First-principles data

- fluorite-type titanium hydride(110) slab, 13.9 Å film: AM05 (remark: doubtful: it includes the strain energy of another functional's geometry) surface energy γ 1.87 J/m2
- orthorhombic SnNi₃(100) slab (Pmmn, no. 59), 8.4 Å film: PBEsol mean nearest-neighbor separation 2.519 Å, z_max − z_min of the slab's atomic positions 6.631 Å, closest atom–atom distance 2.487 Å